Simulation summary

| formula | space group | case | functional | remark | result |
|---|---|---|---|---|---|
| bixbyite indium oxide | Ia-3 | nearest-neighbor Al_In–N_O pair, charge +2, spin 1/2, on the In site with 6 O at a mean 2.19 Å, about C1 symmetry, nucleus: O with 1 Al at 1.96 Å and 3 In at 2.17 to 2.22 Å, 2.82 Å from the atom with the most spin | r2SCAN on HSE06 geometries | - | ¹⁷O NQCC -1.13 MHz; site spin magnetisation (Voronoi-cell integration) 0.025 electrons |
| Rh(CO)4 + HBr abstraction channel of the gas-phase Br + RhH(CO)4 reaction | - | - | transition-state theory with Eckart tunneling on ωB97M-V//ωB97X-D3(BJ) | not checked against measurements; in ωB97M-V at 300 °C it's limited by collisions, so only an upper bound; overstated, as the saddle lies below the reactants | decadic logarithm of the reaction rate constant in cm³ per molecule per second at 100 °C in the high-pressure limit -9.5; decadic logarithm of the reaction rate constant in cm³ per molecule per second at 200 °C in the high-pressure limit -9.5; decadic logarithm of the reaction rate constant in cm³ per molecule per second at 300 °C in the high-pressure limit -9.6; decadic logarithm of the reaction rate constant in cm³ per molecule per second at 400 °C in the high-pressure limit -9.7 |
| (0001)-oriented β-Si3N4 with 6.0 NH2 and 6.0 NH surface species per nm² | - | band of the antisymmetric N-H stretch of hydrogen-bonded NH2 bonded to Hf and Si (one mode per cell) at the reacting site after the step N-HfCl3* + N2H4 → N-HfCl2(NHNH2)* + HCl (earlier: HfCl4 binds at N-H and loses Cl as HCl), lateral cell size 1.5 nm² | r2SCAN+rVV10 | such values missed their lab check in r2SCAN+rVV10; the product may have lower forms; rough for a hydrogen-bonded group | anharmonic wavenumber estimated from a Morse potential 3329 cm^-1 |
| fluorinated rutile SnO2(110), with 9.3 F per nm² | - | reaction Sn* + 4 F* + 2 iPrOH(g) → Sn vacancy + SnF2(OiPr)2(g) + 2 HF(g) at a top Sn atom (originally bonded to 5 O and 1 F), 1.29 nm² cell | RPBE//r2SCAN+rVV10 | r2SCAN+rVV10 missed its lab check on which materials etch; sensitive to the slab's thickness | overall reaction energy, normalised to the number of atoms removed 3.26 eV |
| bare W(110) | - | C atom (bonded to 2 H, C and Zn, and to W of the surface) of intact adsorbed ZnEt2, coverage 0.88 per nm² | RPBE ΔSCF on r2SCAN+rVV10 geometries | its lab check passed, but had no case like this; at best metastable, as a reacted form is lower | C 1s BE (vs. EF, one-point calibration to experiment) 283.80 eV |
| Mo(CO)6 adsorbed on Si(100)-(2×1), with one F on each dimer atom | - | coverage 0.85 per nm², intact | r2SCAN+rVV10 | - | net QTAIM charge of the adsorbate 0.01 e; vacuum level shift upon adsorption -0.36 eV |
| zinc-blende indium arsenide | F-43m | point defect Pb_In, q = +1, defect density 1×10²⁰ cm⁻³, without phonon-carrier scattering | HSE06 (partly with r2SCAN force constants) + T-matrix and Boltzmann transport | the same calculation in r2SCAN missed its lab check on dopants that give free carriers | ⟨τph-def⁻¹⟩ at 0.5 THz (mass difference only) 0.041 ns⁻¹; ⟨τph-def⁻¹⟩ at 1 THz (mass difference only) 1.7 ns⁻¹; ⟨τph-def⁻¹⟩ at 1.5 THz (mass difference only) 31 ns⁻¹; ⟨τph-def⁻¹⟩ at 2 THz (mass difference only) 12 ns⁻¹ |
| bilayer of GaSe-type GaInSe2 (Se-In-Ga-Se from the bottom) on GaSe-type GaInSe2 (Se-Ga-In-Se from the bottom) sliding from AbbA BccB to AbbA CaaC stacking | - | site letters run upward through the stack, cations lowercase and anions uppercase | optB86b-vdW | not checked against measurements | in-plane lattice constant held at the single-layer value 3.893 Å; change in the vacuum-to-vacuum electric potential difference, top minus bottom 24.0 mV; half the magnitude of the change in 2D out-of-plane polarization on switching 0.106 pC/m; C11 (2D, monolayer) 60.9 N/m; C12 (2D, monolayer) 15.4 N/m |
| the gas-phase dissociative ionization e⁻ + YEt2(NH2) → YEt(NH2)⁺ (rearranged) + C2H5 + 2 e⁻ | - | - | B2GP-PLYP-D3(BJ)//ωB97X-D3(BJ) | not checked against measurements | Eth (thermochemical, 0 K) 7.95 eV |
| rock-salt MgO with 1 Al and 1 Li on Mg sites in a 16-formula-unit supercell | - | lowest-energy arrangement found, stress-free relaxation, SG I4/mmm, pseudocubic axes chosen so a ≤ b ≤ c, single domain at 0 K with strain fixed | LDA | the same calculation in r2SCAN+rVV10 missed its lab check; r2SCAN+rVV10 misses the rise in permittivity seen in real (Be,Mg)O films | orientationally averaged static dielectric constant 10.1; a-axis static dielectric constant 10.1; static permittivity in the b direction 10.1; static relative permittivity along the c axis 10.1 |
| reaction CoCp(CO)2(g) + 2 SiH3CH3(g) → CoSi2(s) + CpH(g) + 2 CO(g) + 3/2 H2(g) + 2 CH4(g) | - | - | rev-vdW-DF2 | this method missed its lab check, putting depositions too far uphill | electronic energy of reaction -0.53 eV; reaction free energy at 200 °C with each gas at 1 bar -2.51 eV; reaction free energy at 300 °C with each gas at 1 bar -2.91 eV; reaction free energy at 400 °C with each gas at 1 bar -3.31 eV |
| hexagonal lanthanum oxide | - | nearest-neighbor Hf_La–V_O pair, ground-state structure at each charge state q | DD-r2SCAN | not checked against measurements | (+3/+2) CTL above the VBM 4.40 eV; shift per unit pressure of the (+3/+2) defect level measured from the valence band edge, ET − EV -27 meV/GPa; d(EC − ET)/dp, +3/+2 level 30 meV/GPa |